Co3Ge2 [P-6m2], -0.75% axial strain in the [0001] direction by GGA-PBEsol -> volume 12 Å³ per atom